Simulation summary

Compound & Symmetry & System & Theory & Remark & Result \\
\hline
Hg8Cd15SnSe8S16 & P1 & - & r2SCAN+rVV10 & - & volume 26.4 Å³/atom \\
hexagonal LiTaB$_3$ & P6/mmm & - & DFT-r2SCAN & - & formation energy -0.56 eV/atom \\
Rh3Zn2P & P4132 & - & DFT-r2SCAN & - & net spin moment 0.00 μ_B/atom \\
tetragonal Ru$_4$GaAl$_4$Ge & P4mm & - & DFT-r2SCAN & - & volume 13.6 Å³/atom \\
(10$\bar{1}$0)-oriented hexagonal Mn$_3$N surface & P6$_3$22 & - & DFT-r2SCAN & - & E$_{vac}$ − E$_F$ 3.40 eV \\
(100)-oriented cubic CoTi$_7$N$_8$ surface & Fm$\bar{3}$m & - & DFT-r2SCAN & - & surface energy σ 1.33 J/m^2 \\
Sr19In13 & P4/m & (001) surface & DFT-r2SCAN & - & r2SCAN energy change on adsorption of NH$_3$ without dissociation -0.75 eV \\
hexagonal WSi$_2$P$_4$ & P6$_3$/mmc & - & r2SCAN+rVV10 & - & net spin moment 0.00 μ_B/atom \\
(112)-oriented orthorhombic LaCoAl surface & Pnma & - & DFT-r2SCAN & perhaps lowered by a distortion & surface energy σ 0.93 J/m^2 \\
(213)-oriented tetragonal Ru$_2$TaSn surface & I4/mmm & - & DFT-r2SCAN & - & E$_{vac}$ − E$_F$ 4.05 eV \\
orthorhombic BaCe$_4$O$_6$ & Cmcm & - & DFT-r2SCAN & - & site magnetic moment (max.) 0.85 μ_B; saturation magnetisation μ_0M_s 0.00 T; spin polarization ratio at the Fermi energy (absolute value) 0.00 %; ferromagnetic stabilization energy relative to the lowest competing magnetic order -15 meV per magnetic atom \\
Ba16Cu7ThHfTe7O48 & Amm2 & - & r2SCAN+U & - & formation energy -2.28 eV/atom \\